First-principles data

1. cobalt aluminum silicide Co₅Al₄Si (#123): AM05 volume per atom 11 Å³ per atom
2. intermetallic WAl₅ (#182): DFT-HSE06 calculated Eg 0.0 eV